Simulation summary

At the r2SCAN+U level, Rb2NaNiF6 in I4/mmm, #139 shows a net magnetization of 0.10 μ_B/atom.
At the DFT (r2SCAN) level, the phosphorus 2p core state in In2AsP in I-42d, #122 (reference: CoP, in space group 62) shows a core-level binding energy referenced to the VBM of 127.73 eV, a BE shift of -1.77 eV, an initial-state contribution to the core-level shift of -2.02 eV and a final-state contribution to the CLS of 0.25 eV.
According to HSE06 + spin-orbit coupling, conduction-band electrons in NaCl-type CsF has a S at carrier concentration 1e+18 cm⁻³ and T = 600 K of -482 μV K⁻¹, a S at carrier concentration 1e+19 cm⁻³ and T = 600 K of -289 μV K⁻¹, a S at carrier concentration 1e+20 cm⁻³ and T = 600 K of -139 μV K⁻¹ and a S at carrier concentration 1e+21 cm⁻³ and T = 600 K of -78 μV K⁻¹.
According to DFT (r2SCAN), CuCr4GeS8 in F-43m, #216 (T = 600 K) has a frequency below which phonons contribute 50% of κ_L in 100 nm grains of 70 1/cm and a frequency below which phonons contribute 90% of κ_L in 100 nm grains of 183 1/cm.
According to r2SCAN and r2SCAN+rVV10, TeSe2 in C2, #5 has a refractive index n for polarisation along θ = 69° from z, φ = 180° from x of 3.625, a n (E ∥ b) of 3.629 and a refractive index n for polarisation along θ = 21° from z, φ = 0° from x of 4.616.
According to HSE06 + spin-orbit coupling, conduction-band electrons in Ba2AlTe4 in P21/m, #11 has a S at carrier concentration 1e+18 cm⁻³ and T = 600 K of 1 μV K⁻¹, a S at carrier concentration 1e+19 cm⁻³ and T = 600 K of 1 μV K⁻¹, a S at carrier concentration 1e+20 cm⁻³ and T = 600 K of 0 μV K⁻¹ and a S at carrier concentration 1e+21 cm⁻³ and T = 600 K of 4 μV K⁻¹.
At the r2SCAN+rVV10 level, Cu4ZrTe4 in I-42m, #121 shows a mean phonon frequency ⟨ω⟩ for Cu atoms of 123 1/cm, a mean phonon frequency ⟨ω⟩ for Zr atoms of 191 1/cm and a mean phonon frequency ⟨ω⟩ for Te atoms of 119 1/cm.
At the hybrid DFT (HSE06) level, Sr2SmCu2TaO8 in P4/mmm, #123 shows a high-frequency relative permittivity of 4.59, a refractive index of 2.14, a refractive index anisotropy (Δn) of 0.162, a R (below E_g) of 0.132 and a high-frequency polarizability α_∞ of 23.0 Å³ per formula unit.